Q: What does r2SCAN+U give for Ba2YUO6 in I4/m?
A: The modulus of the U atomic spin moment with SO coupling is 0.84 Bohr magnetons and the total spin magnetic moment with spin-orbit coupling is 0.95 μB per formula unit.

Task: estimate the DFT-r2SCAN result for Pd8BAs2 in C2/m.
Answer: enthalpy of formation -0.26 eV atom⁻¹